We ran hybrid DFT (HSE06) on Pb3MnBi2O9 [P-3m1, trigonal] (in the Ba3MnBi2O9 lattice) and found that its calculated energy band gap is 0.0 eV. We ran hybrid DFT (HSE06) on Ga4AlBAs6 [P3m1, trigonal] (under biaxial strain of -1% in the (11-20) plane) and found that its calculated energy band gap is 0.7 eV. We ran HSEsol on LaCr2AlO6 [R3] (remark: not the ground state) and found that its calculated energy band gap is 3.9 eV. When Fe6InSb [P4/mmm, tetragonal] (+3.6% biaxial strain in (001), no Poisson relaxation) is calculated with HSE12, the calculated energy band gap is 0.0 eV. We ran PBE0 on CH4N2O [Pnma] and found that its calculated energy band gap is 7.6 eV. When ScGa2AlN4 [Pmm2] is calculated with DFT (r2SCAN), the calculated energy band gap is 2.9 eV. When Hg5MgSe5Te [Pmm2] is calculated with HSE12, the calculated energy band gap is 0.5 eV. We ran SCAN0 on In2ZrCl6 [P-31m, trigonal] (1.5 GPa) and found that its calculated energy band gap is 3.5 eV. We ran DD-r2SCANH on CdNi2Br6 [P-31m, trigonal] and found that its calculated energy band gap is 4.1 eV. When SrScAgTe3 [Cmcm, orthorhombic] is calculated with hybrid DFT (HSE06), the calculated energy band gap is 1.1 eV. When PbWSSe3 [Pm, monoclinic] is calculated with DFT (LDA), the calculated energy band gap is 0.0 eV. When Mg2AgAlS4 [Ama2] is calculated with hybrid DFT (HSE06), the calculated energy band gap is 2.5 eV. We ran rev-vdW-DF2 on GeSn10C3 [R3m, rhombohedral] and found that its calculated energy band gap is 0.0 eV. When BaSiCl6 [Fm-3m, cubic] is calculated with hybrid DFT (HSE06), the calculated energy band gap is 4.4 eV. When SrAuO2 [C2/m, monoclinic] is calculated with MS-B86bl, the calculated energy band gap is 1.8 eV. When ordered PtGe0.5Sn0.5 [Fdd2, orthorhombic] is calculated with hybrid DFT (HSE06), the calculated energy band gap is 0.0 eV.